Computed values

AlBN2 in P-4m2, -1.2% (001) biaxial strain
functional: HSE06@PBE
theoretical E_g: 4.58 eV

NaSrTa2O6 in Cmmm, +1% biaxial strain in the (001) plane
functional: PBEsol
V/N: 12.7 Å³ per atom

Zr3Cu2Zn in Fd-3m, at 6 GPa
functional: PBE
mean density of states in a window of roughly ±0.4 eV centred on E_F: 0.957 states/eV per atom

GaP, nanosheet
functional: PET-OMat-S (machine-learned potential)
lowest q = 0 optical phonon frequency ν_opt (minus sign if imaginary): -84.95 cm⁻¹

Ti3Co3Ge2Si in P-6
functional: LDA
remark: doubtful: it includes the strain energy of another functional's geometry
formation enthalpy: -0.73 eV/atom

TaReS2Se2, nanosheet
functional: PW91
remark: doubtful: it includes the strain energy of another functional's geometry
formation enthalpy: -0.79 eV/atom

PtGeSi in I-4m2
functional: LDA
mean density of states in a window of roughly ±0.2 eV centred on E_F: 0.458 states/eV per atom
average Fermi velocity: 7.253 10⁵ m/s

ordered GaP0.25As0.75 in Amm2, +3% (001) biaxial strain
functional: PBEsol+SOC
remark: doubtful: the gap is so narrow that the bands may be inverted
electron effective mass m*: 0.03 m₀
measured: GaP0.25As0.75 (alloy, F-43m): electron mass = 0.15 m_e (5.7e+18 carriers per cm³, 300 K, n-type, reflectivity and Faraday rotation)